{"formula": "L12 Fe3Ga", "sg": "Pm-3m", "case": "Mo dopant on a Ga site, 1 in 8", "xc": "DFT-r2SCAN", "remark": "doubtful", "density of states within about 0.4 eV of the Fermi level [states/eV per atom]": 0.579, "spin polarisation near the Fermi level [%]": -35.20, "net spin moment of the cell [μB]": 56.08, "largest spin moment on one atom [μB]": 2.569}
{"formula": "tetragonal rubidium hexaiodopalladate(IV)", "sg": "I4/m", "case": "neutral I-on-Pd antisite defect, 36-atom cell, from the pure elements", "xc": "DFT-HSE06", "remark": "doubtful: it includes the strain energy of another functional's geometry", "formation energy [eV]": 2.41}
{"formula": "WMoSSe3", "sg": "P21/m", "case": "sheet, 1 layer", "xc": "r2SCAN+D3(BJ)-ATM", "mean electron effective mass [electron masses]": 0.42}
{"formula": "rhombohedral elemental bismuth", "case": "substitutional K, 1 in 32", "xc": "optB88-vdW", "density of states within about 0.4 eV of the Fermi level [states/eV per atom]": 0.306}
{"formula": "BaCoS2O8", "sg": "R-3", "case": "neutral Co vacancy, 48-atom cell, from the pure elements", "xc": "DFT-PBEsol", "formation energy [eV]": 2.27}
{"formula": "monoclinic Pd3Te4", "sg": "C2/m", "xc": "r2SCAN+D3(BJ)", "density of states within about 0.4 eV of the Fermi level [states/eV per atom]": 0.409}
{"formula": "monoclinic Sc6Bi3TeS2", "sg": "C2/m", "xc": "PET-MAD-S 1.6 (machine-learned potential)", "volume [Å³ per atom]": 23.2}
{"formula": "monoclinic V3Cr5C4O4", "sg": "Cm", "xc": "PBEsol+DMFT", "largest lasting moment of a d shell in the paramagnet [μB]": 1.356, "largest instantaneous moment of a d shell [μB]": 2.308, "mass enhancement of the quasiparticles": 1.873}
{"formula": "tetragonal Cr3Si4 (110) surface", "sg": "I4/mmm", "case": "4.3 Å film", "xc": "r2SCAN+SOC", "net magnetic moment [μB per atom]": 0.27}
{"formula": "tetragonal HfNbAu (100) surface", "sg": "P4/nmm", "case": "8.5 Å film", "xc": "PBEsol+DMFT", "largest lasting moment of a d shell in the paramagnet [μB]": 0.194, "largest instantaneous moment of a d shell [μB]": 1.823, "mass enhancement of the quasiparticles": 1.061}
{"formula": "Zr5Ru", "sg": "P4/mmm", "xc": "DFT-HSE06", "density of states within about 0.2 eV of the Fermi level [states/eV per atom]": 0.776}
{"formula": "trigonal Al4N3P", "sg": "P3m1", "case": "neutral N vacancy (site 1 of 3), 32-atom cell", "xc": "DFT-PBEsol", "density of states within about 0.4 eV of the Fermi level [states/eV per atom]": 0.143}
{"formula": "tetragonal MnPd14Au", "sg": "P4/mmm", "case": "neutral Au-on-Pd antisite defect (site 3 of 5), 32-atom cell", "xc": "DFT-r2SCAN", "mean outward shift of the defect site's first shell of neighbours [Å]": 0.018, "largest shift of a host atom [Å]": 0.021}
{"formula": "2H β-gallium monoselenide", "case": "Au dopant on a Ga site, 1 in 16", "xc": "r2SCAN+D3(BJ)", "remark": "doubtful: the k-points may have missed a band edge, or a crossing of bands", "calculated gap between filled and empty levels [eV]": 0.107}
{"formula": "CoPt2Cu", "sg": "R-3m", "xc": "DFT-r2SCAN", "formation energy [eV per atom]": -0.12}
{"formula": "Ga2Al3As5", "sg": "Cm", "xc": "HSE03", "calculated band gap [eV]": 1.92}
{"formula": "Fe7Co5Pd2", "sg": "P4/mmm", "xc": "DFT-HSE06", "density of states within about 0.4 eV of the Fermi level [states/eV per atom]": 0.281, "spin polarisation near the Fermi level [%]": -21.06, "largest spin moment on one atom [μB]": 3.490}
{"formula": "KHS", "sg": "Cmcm", "case": "(100) surface, 7.0 Å film", "xc": "DFT-PBEsol", "ionization potential [eV]": 4.43}
{"formula": "tetragonal ZrTi2V2N5 (110) surface", "sg": "I4/mmm", "case": "8.5 Å film", "xc": "optB88-vdW", "work function [eV]": 3.25}
{"formula": "tetragonal TaPd6Al", "sg": "P4/mmm", "case": "neutral Ta vacancy, 32-atom cell, from the pure elements", "xc": "DFT-PBEsol", "formation energy [eV]": 3.28}
{"formula": "orthorhombic Ru2Si", "sg": "Pnma", "case": "Pb dopant on a Ru site (site 1 of 2), 6.25% Pb", "xc": "vdW-DF-cx", "density of states within about 0.4 eV of the Fermi level [states/eV per atom]": 0.766}
{"formula": "monoclinic nickel phosphorus triselenide", "sg": "C2/m", "xc": "GAM", "remark": "not the ground state; doubtful: it includes the strain energy of another functional's geometry", "formation energy [eV per atom]": 0.01}
{"formula": "monoclinic MgZrNb2O8", "sg": "P2", "case": "Lu dopant on a Zr site, 1 in 4", "xc": "DFT-PBEsol", "net spin moment of the cell [μB]": 0.996, "largest spin moment on one atom [μB]": 0.076}
{"formula": "Sr2Ca3LaTe6", "sg": "C2/m", "xc": "DFT-HSE06", "density of states within about 0.4 eV of the Fermi level [states/eV per atom]": 0.221}